First-principles data

compound & symmetry & functional & remark & energy of formation [eV/atom] \\
\hline
Sn4S3Se & Amm2 & DFT (LDA) & doubtful: it includes the strain energy of another functional's geometry & -0.51 \\
La$_{2}$FeRhGe$_{4}$ & Amm2 & DFT-PBEsol & - & -0.73 \\
Al5N2As2Sb & R3m & PET-OMAD-S (machine-learned potential) & - & -0.33 \\
Sc$_{2}$CuInO$_{5}$ & P3m1 & DFT-PBEsol & doubtful: it includes the strain energy of another functional's geometry & -2.34 \\
Ru$_{2}$Ge & P6$_{3}$/mmc & DFT-PBEsol & doubtful & 0.08 \\
Co$_{2}$VGeSi$_{2}$ & P4/mmm & RPA@PBEsol & doubtful: it includes the strain energy of another functional's geometry & -0.14 \\
Pt$_{2}$VNiGe$_{2}$ & P$\bar{4}$m2 & DFT-PBEsol & - & -0.27 \\
WSO6 & Cmmm & TPSS & doubtful: it includes the strain energy of another functional's geometry & -1.08 \\